When TiRh₂Al (space group P4/mmm) is calculated with DFT (PBE) (remark: doubtful: the cell is unstable against strain in DFT), the single-crystal elastic constant C11 is 289.8 GPa, the single-crystal elastic constant C12 is 127.3 GPa, the single-crystal elastic constant C13 is 157.9 GPa, the single-crystal elastic constant C33 is 265.9 GPa and the single-crystal elastic constant C44 is 92.81 GPa.

When CuAlCr4S8 (space group F-43m) is calculated with DFT (PBE), the magnetization M is 0.86 μB/atom.

When yttrium(III) oxide (space group C2/m) (on the lattice of La2O3) is calculated with HSE06@PBE, the theoretical E_gap is 5.14 eV. In the lab, unstrained Y2O3 (cubic, Ia-3) shows a band gap of 5.6 eV.

When Mn₃Fe₃GaGe (space group P4mm) (+0.75% biaxial strain in the (001) plane) is calculated with r2SCAN meta-GGA, the magnetization M is 2.03 μB/atom.

When barium yttrium tantalate (space group Fm3̄m) is calculated with DFT (PBEsol), the polycrystalline Poisson's ratio ν (Hill average) is 0.264, the aggregate compressional wave velocity VP is 6.078 km/s, the transverse elastic wave velocity in the polycrystal is 3.442 km/s and the θD from the mean sound velocity is 463.1 K.

When Ge₂SbGaTe₅ (space group P3m1) (-1.2% biaxial strain in the (0001) plane) is calculated with rev-vdW-DF2, the lattice constant a is 4.145 angstrom, the lattice parameter c is 16.99 angstrom, the mass density is 6.404 g cm⁻³, the average distance from each atom to its closest neighbor is 2.916 angstrom, the shortest Sb nearest-neighbour distance is 2.994 angstrom and the distance from Sb to its farthest first-shell neighbor is 3.174 angstrom.

We ran revPBE on cubic zirconium(III) nitride and found that its formation energy from the elements is -1.61 eV atom⁻¹. Experiment gives it a formation enthalpy of -364.9 kJ/mol (NaCl type, 298 K).

We ran DFT (PBE) on TaSi₃C₄ (space group P3m1) and found that its density of states within about 0.4 eV of the Fermi energy is 0.154 states/eV per atom.